{"compound": "dried amorphous SiO2 substrate with exposed, strained silicon sites and 1.4 × 10¹⁴ free OH groups per cm²", "system": "C atom (in C8H11O2Si; bonded to 3 H and O; one of 2 alike) of reacted SiPh(OMe)3 (split into C8H11O2Si (on O) and CH3O (on Si)), coverage = 0.69/nm2", "method": "PBEsol ΔSCF on r2SCAN+rVV10 geometries", "remark": "not checked against measurements; one small patch, and a learned potential made the glass; the surface is metastable, as it has a lower form; other products may be lower", "core-level C 1s binding-energy shift (relative to C bonded to 3 H and O in gaseous SiPh(OMe)3) [eV]": -0.87}